(11-20) Co2NiAl4 surface in R3m, 6.8 Å thick layer; HSE06; work function Φ: 4.2 eV